Simulation summary

When B interstitial at the coincidence-site interface between θ-CuAl2(001) (Al-terminated) and WC-type TaN(0001) (N-terminated) (one solute atom per 1.08 nm², with TaN strained 0.1% and -3.7% to fit a 3:15 surface-cell match at 15° rotation) is calculated with RPBE (remark: not checked against measurements; an idealized interface, with no sites tried inside the TaN), the segregation energy of the most favorable segregation site, with respect to an interstitial site in bulk CuAl2 (negative for binding) is -0.50 eV.